Calculations on a Zn atom (bonded to 4 O; 3.29 Å from the defect) at interstitial H (charge -1; as H on metal; nearest metals In at 1.8 Å, Zn at 2.1 Å, In at 2.8 Å, Ga at 3.1 Å and Zn at 3.3 Å) in InGaZnO4 (amorphous, quench rate = 270 K/ps) with LAK on r²SCAN geometries (remark: such values missed their lab check; a learned potential made the glass; usually not the lowest form at this charge; includes a lasting rearrangement of the glass) yield a ⁶⁷Zn quadrupole coupling constant (C_Q) of 25.2 MHz.